BaAu₂Sn₂ [I4/mmm]
functional: r2SCAN
real part of the relative permittivity at 633 nm: -10
imaginary permittivity ε″ at 633 nm: 14

Mg₂Ga₆Sn [Imm2]
functional: r2SCAN
real part of the relative permittivity at 633 nm: -21
imaginary permittivity ε″ at 633 nm: 35

CaRh₃Ga₂ [P6/mmm]
functional: r2SCAN
real part of the relative permittivity at 633 nm: -7.7
imaginary permittivity ε″ at 633 nm: 13

Mg3NiCu2 [Cmmm]
functional: r2SCAN
real part of the relative permittivity at 633 nm: -11
imaginary permittivity ε″ at 633 nm: 21

VGa₁₂Al₆ [R3̄]
functional: r2SCAN
real part of the relative permittivity at 633 nm: -17
imaginary permittivity ε″ at 633 nm: 45

CaIrGe [Pnma]
functional: r2SCAN
real part of the relative permittivity at 633 nm: 1.9
imaginary permittivity ε″ at 633 nm: 15

V₁₂AlAs₃ [Pmmm]
functional: r2SCAN
real part of the relative permittivity at 633 nm: 2.0
imaginary permittivity ε″ at 633 nm: 35

RbAg₄Cl₇ [Immm]
functional: r2SCAN+rVV10
real part of the relative permittivity at 633 nm: -0.01
imaginary permittivity ε″ at 633 nm: 0.97

W₃B₂ [Immm]
functional: r2SCAN
real part of the relative permittivity at 633 nm: 1.7
imaginary permittivity ε″ at 633 nm: 28

Mg₉Si₅ [R3̄c]
functional: r2SCAN
real part of the relative permittivity at 633 nm: 16
imaginary permittivity ε″ at 633 nm: 44

Ca3Mg7Pt4 [C2/m]
functional: r2SCAN
real part of the relative permittivity at 633 nm: -13
imaginary permittivity ε″ at 633 nm: 15

Mg₃CuIn [C2/m]
functional: r2SCAN
real part of the relative permittivity at 633 nm: -9.2
imaginary permittivity ε″ at 633 nm: 31

Pd₅AuSi [P4/mmm]
functional: r2SCAN
real part of the relative permittivity at 633 nm: -6.8
imaginary permittivity ε″ at 633 nm: 17

Ti₂V₂C₃ [C2/m]
functional: r2SCAN
real part of the relative permittivity at 633 nm: 2.3
imaginary permittivity ε″ at 633 nm: 19

Sc₃Ni₂Al₇ [R3̄m]
functional: r2SCAN
real part of the relative permittivity at 633 nm: 2.9
imaginary permittivity ε″ at 633 nm: 24

La4Ir3Ga [Pmm2]
functional: r2SCAN
real part of the relative permittivity at 633 nm: 1.8
imaginary permittivity ε″ at 633 nm: 24

ErFe₂Si₂ [I4/mmm]
functional: r2SCAN
real part of the relative permittivity at 633 nm: 1.6
imaginary permittivity ε″ at 633 nm: 15

Ba₂PtZn [Amm2]
functional: r2SCAN
real part of the relative permittivity at 633 nm: -6.4
imaginary permittivity ε″ at 633 nm: 12

Y₆Au₂Al [Immm]
functional: r2SCAN
real part of the relative permittivity at 633 nm: -5.5
imaginary permittivity ε″ at 633 nm: 15

D03 trimanganese silicide
functional: r2SCAN
real part of the relative permittivity at 633 nm: 13
imaginary permittivity ε″ at 633 nm: 13

Mg₃Ag₄Zn₄ [I4/mmm]
functional: r2SCAN
real part of the relative permittivity at 633 nm: -11
imaginary permittivity ε″ at 633 nm: 19

YRh₄B [P6/mmm]
functional: r2SCAN
real part of the relative permittivity at 633 nm: -7.2
imaginary permittivity ε″ at 633 nm: 24

ordered YGa₁.₅Al₀.₅ [Fmmm]
functional: r2SCAN
real part of the relative permittivity at 633 nm: 5.6
imaginary permittivity ε″ at 633 nm: 17

PtInGe [R-3m]
functional: r2SCAN
real part of the relative permittivity at 633 nm: -5.3
imaginary permittivity ε″ at 633 nm: 13

Ni₂IrPd [P4/mmm]
functional: r2SCAN
real part of the relative permittivity at 633 nm: -25
imaginary permittivity ε″ at 633 nm: 29

TiV₂Rh₉ [P4/mmm]
functional: r2SCAN
real part of the relative permittivity at 633 nm: -2.8
imaginary permittivity ε″ at 633 nm: 65

Ba2CuS3 [Immm]
functional: r2SCAN+rVV10
real part of the relative permittivity at 633 nm: 6.1
imaginary permittivity ε″ at 633 nm: 1.3

Y6Si2SbTe3 [C2/m]
functional: r2SCAN+rVV10
real part of the relative permittivity at 633 nm: 6.7
imaginary permittivity ε″ at 633 nm: 11

CoGa3 [Cmcm]
functional: r2SCAN
real part of the relative permittivity at 633 nm: 16
imaginary permittivity ε″ at 633 nm: 40

ScPdAg2 [Pmmn]
functional: r2SCAN
real part of the relative permittivity at 633 nm: 2.9
imaginary permittivity ε″ at 633 nm: 15

NiPd₆Pt [P4/mmm]
functional: r2SCAN
real part of the relative permittivity at 633 nm: -19
imaginary permittivity ε″ at 633 nm: 19

SnNb₅Se₈ [C2/m]
functional: r2SCAN
real part of the relative permittivity at 633 nm: 3.0
imaginary permittivity ε″ at 633 nm: 16